First-principles data

Formula	Space group	Functional	Crystallographic density D_x [g/cm^3]	E_compound − E_competing phases [meV/atom]	Cohesive energy E_c [eV/atom]
barium manganese arsenide (BaMn2As2)	I4/mmm	r2SCAN	5.63	-182	3.84